Computed values

When Hf6Cd4Tl2N3 (space group P-3m1, trigonal) is calculated with DFT (r2SCAN), the formation enthalpy is -0.81 eV per atom.
We ran DFT (r2SCAN) on Cu2Mg5Zn10Te16 (space group I-42m) and found that its formation enthalpy is -0.62 eV per atom.
We ran DFT (r2SCAN) on Dy5Lu3Os2Al2 (space group F-43m) and found that its formation enthalpy is -0.35 eV per atom.
When BeAl7Ta16O48 (space group Cmmm, orthorhombic) is calculated with r²SCANh, the formation enthalpy is -3.07 eV per atom.
We ran r²SCAN+U on Mg4W3O12(O2) (space group C2/c, monoclinic) and found that its formation enthalpy is -2.43 eV per atom.
We ran DFT (r2SCAN) on Co21Ge2B6 (space group Fm-3m, cubic) and found that its formation enthalpy is -0.11 eV per atom.
When ZnHfN2 (space group Pna21, orthorhombic) is calculated with DFT (r2SCAN), the formation enthalpy is -1.12 eV per atom.
We ran r²SCAN+rVV10 on Ag3Hg2Al3Te8 (space group P-4) and found that its formation enthalpy is -0.33 eV per atom.
We ran r²SCAN+rVV10 on Li3BiO4 (space group P42/mnm, tetragonal) and found that its formation enthalpy is -1.72 eV per atom.
When cadmium hafnate (CdHfO3) (space group R3c, rhombohedral) is calculated with DFT (r2SCAN), the formation enthalpy is -2.77 eV per atom.
We ran DFT (r2SCAN) on Ca12Mg5AuIr6O36 (space group P-1, triclinic) and found that its formation enthalpy is -2.21 eV per atom.
We ran r²SCAN+rVV10 on KAgCuNbSe4 (space group Ama2) and found that its formation enthalpy is -0.79 eV per atom.